Compound	Symmetry	System	Method	E_f [eV]
InCuNiHf	P-3m1	neutral Ni on the Cu site (NiCu), 32-atom simulation cell, with respect to the elemental phases	MACE-MPA-0 (machine-learned potential)	-0.52